Formula & Symmetry & Method & Remark & Result \\
\hline
CaLa8Co2 & C2/m & r2SCAN meta-GGA & - & average atomic basin volume of calcium from Bader analysis 21.5 Å3; average atomic basin volume of lanthanum from Bader analysis 35.7 Å3; average atomic basin volume of cobalt from Bader analysis 25.8 Å3 \\
Sc3PdGa & Cmcm & r2SCAN meta-GGA & - & NN Sc–Ga separation 2.85 Å; NN Sc–Pd separation 2.87 Å \\
CdZnTe2 & R3m & HSE06 hybrid DFT & - & calculated energy band gap 1.7 eV \\
Ca9Bi3N2 & P-3m1 & r2SCAN+rVV10 & - & worst-axis resistivity scaling figure of merit ρ0 × λ 66.3 ×10⁻¹⁶ Ω m² \\
AcFeIO6 & P312 & r2SCAN meta-GGA & - & energy above hull (E_hull) 65 meV atom⁻¹; cohesive energy per atom 4.60 eV per atom; D_calc 6.43 g/cm3; formation enthalpy with spin-orbit coupling -1.646 eV per atom \\
YRhGe & Pnma & r2SCAN meta-GGA & - & small-sphere absorption in water over the 400–700 nm range 15 μm²/μm³; small-sphere absorption in water over the 700–1350 nm range 6.8 μm²/μm³ \\
RbLiZn2O3 & P42/mnm & r2SCAN+SOC & - & valence-band spin-splitting energy 0.00 meV; valence-band spin-splitting strength αv 0.00 eV Å; CB spin splitting 0.00 meV; linear spin-splitting coefficient of the conduction band 0.00 eV Å \\
CaY2GaO & P4/mmm & r2SCAN meta-GGA & - & occupation n_4d per Y atom 2.0; mean energy of the filled yttrium 4d states measured from the Fermi level -2.43 eV; occupation n_4s per Ga atom 1.3; mean energy of the filled gallium 4s states measured from the Fermi level -6.41 eV; occupation n_4p per Ga atom 2.9; mean energy of the filled gallium 4p states measured from the Fermi level -1.89 eV \\
AmI5 & Cm & r2SCAN+rVV10 & - & saturation magnetisation μ_0M_s 0.27 T; degree of spin polarisation at the Fermi energy 72 % \\
Cs5AsSe4Cl2 & Amm2 & r2SCAN+rVV10 & - & energy above hull (E_hull) 81 meV atom⁻¹; cohesive energy per atom 3.09 eV per atom; D_calc 3.78 g/cm3 \\
Sc6FeGa2 & P-62m & r2SCAN meta-GGA & - & plasma frequency 2.48 eV; vF,rms 2.97 ×10⁵ m/s; ρ0 × λ 26.9 ×10⁻¹⁶ Ω m²; lowest Drude plasma frequency 1.24 eV; max. plasma freq. 3.93 eV; resistivity scaling figure of merit ρλ for the best axis 11.9 ×10⁻¹⁶ Ω m² \\
molybdenum pentoxide (Mo2O5) & I-4 & HSE06 hybrid DFT & - & magnitude of the largest Mo magnetic moment within atomic spheres 1.00 μ_B; magnitude of the largest O magnetic moment within atomic spheres 0.11 μ_B \\
Mg3Zn3Al8 & Immm & r2SCAN meta-GGA & - & color coordinate L* 92; CIELAB a* -1; b* coordinate in CIELAB colour space -1; chroma (C*ab) 2 \\
Nd2NF3 & C2/m & r2SCAN meta-GGA & 4f levels left out & energy above hull (E_hull) 0.0 meV atom⁻¹; D_calc 6.38 g/cm3 \\
LiMnCl4 & P-1 & r2SCAN+U+rVV10 & - & me* (3° from [110]) 1.4 m_0; conduction-band effective mass at 23° from the c axis 8.2 m_0; conduction-band effective mass 34° off the bc-plane normal 19 m_0 \\
K2ScPaS4 & P2/m & r2SCAN meta-GGA & - & absolute local spin moment on Sc including SOC 0.21 μ_B; absolute local spin moment on Pa including SOC 0.98 μ_B \\
C18H24Au2Cl2N8P2 & P-1 & r2SCAN+rVV10 & - & calculated Eg^dir (with SOC) 3.73 eV \\
LiBa4Y2Cu5O14 & Fmm2 & r2SCAN meta-GGA & - & NN Cu–O separation 1.82 Å; NN Li–O separation 2.00 Å; NN Y–O separation 2.35 Å; NN Ba–O separation 2.72 Å \\
Y5Co2O12 & P1 & r2SCAN+U & - & maximum spin moment within an atomic sphere 1.50 μ_B \\
MgRu2Ge & Cmcm & r2SCAN meta-GGA & - & Ru 4d contribution to N(EF) in states per eV per Ru atom 0.78; Ge 4s contribution to N(EF) in states per eV per Ge atom 0.055; Ge 4p contribution to N(EF) in states per eV per Ge atom 0.13 \\
Ca2La8Cr5Ti5O30 & P-1 & r2SCAN+U & - & magnetization M 0.0 Bohr magnetons per atom \\
TaCoB4 & P6/mmm & r2SCAN meta-GGA & - & interband imaginary permittivity ε″ at 3 eV 16; interband imaginary permittivity ε″ at 5 eV 9.8 \\
Na3IrCl7 & Cm & r2SCAN+rVV10 & - & saturation magnetisation μ_0M_s 0.039 T \\
CrV2O6 & C2/m & r2SCAN+U & - & average Cr Bader charge 1.91 e; average V Bader charge 2.29 e; average O Bader charge -1.08 e \\
Rb2PbSnBr6 & P21/c & r2SCAN+rVV10 & - & density of states effective mass for electrons 0.53 m_0; effective density of states in the conduction band at 300 K 9.6e+18 per cm³; gap to the next-higher conduction band 0.13 eV; hole effective mass mp* 0.29 m_0; density-of-states mass md* for holes 0.27 m_0; effective DOS Nv (T = 300 K) 3.6e+18 per cm³ \\
MgAl2 & P63/mmc & r2SCAN meta-GGA & - & reflectance at a wavelength of 450 nm 85 %; reflectance at a wavelength of 550 nm 84 %; reflectance at a wavelength of 633 nm 85 %; reflectance at a wavelength of 650 nm 85 % \\
Ag3Zn7Al2 & P2/m & r2SCAN meta-GGA & - & small-sphere absorption in water over the 400–700 nm range 7.5 μm²/μm³; small-sphere absorption in water over the 700–1350 nm range 2.1 μm²/μm³ \\
SrPdCu2Si & Imm2 & r2SCAN meta-GGA & - & hyperbolic spectral bandwidth Δ(ħω) 0.00 eV; average interband contribution to Im(ε) in the 800–2500 nm range 25 \\
Na4Lu(CO3)3F & Cc & r2SCAN shifted to the HSE06 gap & - & n∞ 1.56; high-frequency relative permittivity 2.44; n at 589 nm 1.57; long-wavelength birefringence 0.112; Δn(589 nm) 0.117; Abbe value 65 \\
ScMgAuSn & Pmmm & r2SCAN meta-GGA & - & reflectance at a wavelength of 450 nm 55 %; reflectance at a wavelength of 550 nm 55 %; reflectance at a wavelength of 633 nm 54 %; reflectance at a wavelength of 650 nm 54 % \\
La5Au3Al17 & I4mm & r2SCAN meta-GGA & - & reflectance at a wavelength of 450 nm 59 %; reflectance at a wavelength of 550 nm 58 %; reflectance at a wavelength of 633 nm 60 %; reflectance at a wavelength of 650 nm 60 % \\
BaSr2Te3 & P-3m1 & HSE06 hybrid DFT & - & calculated minimum direct energy gap 3.01 eV; calculated Eg (with SOC) 2.04 eV; calculated Eg^dir (with SOC) 2.74 eV \\